DD-PBE0 on HSE06 geometries run on α-aluminum(III) oxide (R-3c, #167), La_Al–La_Al complex, charge +1, spin 1/2, about C1 symmetry, nucleus: Al with 6 O at 1.85 to 1.99 Å, 1.87 Å from the atom with the most spin (remark: the isotropic part lacks core polarization) finished: ²⁷Al isotropic hyperfine coupling constant = -11.8 MHz, ²⁷Al anisotropic hyperfine constant b (A∥ = a + 2b) = 0.70 MHz